Calculated properties

When a neutral V vacancy (3-fold site) in V4C2Si (Cmcm) (42-atom cell, from the pure elements) is calculated with r²SCAN+D3(BJ) (remark: doubtful: it includes the strain energy of another functional's geometry), the formation enthalpy is 3.63 eV.
We ran PBEsol on RbPt2Se2S (C2/m) and found that its theoretical bandgap energy is 0.87 eV.
When copper incorporated on the indium sublattice (site 2 of 2) in epsilon-InSe (P-6m2) (1 in 16) is calculated with r²SCAN+rVV10 (remark: doubtful), the energy of substitution is 1.77 eV.
When PbZnTe2 (P3m1) is calculated with HSE06+D3, the electron effective mass is 0.12 m0.
When a neutral gold antisite on the gallium site in Mg4Au3Ga (P4/mmm) (32-atom cell) is calculated with r2SCAN, the N(E) within ~0.4 eV of EF is 0.258 states/eV per atom.
When a KLiZnO2(1 0 0) slab (C2/m) (9.3 Å film) is calculated with PBEsol+U, the conduction band minimum below the vacuum level is 1.27 eV.
When neutral carbon at an interstitial site in V6PtAl (Pm-3) (32-atom cell, from the pure elements) is calculated with r2SCAN, the formation enthalpy is 1.05 eV.
We ran WC on a Ti8Si(1 0 0) slab (I4/mmm) (17.2 Å film) (remark: doubtful: it includes the strain energy of another functional's geometry) and found that its γ_surf is 2.32 J/m2.
When a Mn4CuAl5(1 1 0) slab (P4/mmm) (7.8 Å film) is calculated with HSE06, the theoretical bandgap energy is 0.00 eV.
We ran HSE12s on a Nb6PtGa(1 0 0) slab (I4/mmm) (7.1 Å film) and found that its workfunction is 4.58 eV.
When Sc2GeO5 (C2/c) is calculated with r2SCAN, the bulk modulus K is 154 GPa.
When cadmium incorporated on the aluminum sublattice (site 1 of 5) in WMoAl10 (P312) (1 in 30) is calculated with r2SCAN, the a is 4.894 Å, the lattice parameter c is 8.840 Å, the average distance from the dopant site to its 12 nearest neighbors is 2.827 Å and the per-atom volume change ΔV/V0 is 1.260 %.